DFT results

[r²SCAN] amorphous In-Ga-Zn-O (In:Ga:Zn = 1:1:2), In atom (bonded to 5 O; 3.10 Å from the defect) at interstitial H (charge -1; as a hydroxyl; nearest metals Ga at 2.3 Å, Zn at 2.4 Å, Zn at 2.5 Å, Zn at 2.5 Å and In at 3.1 Å) (remark: not checked against measurements; a learned potential made the glass; it may ionize in a larger cell; metals trap two of the electrons, and in HSE06 such forms are almost never as stable as charge +1; without the cell's charged background, about 0.2 eV higher per unit of positive charge; with the core hole its sign may differ): initial-state indium 1s core-electron binding energy minus its mean value in the film without defects = 0.19 eV, ΔEB(In 1s, initial state) with respect to the same site in the defect-free cell = 0.07 eV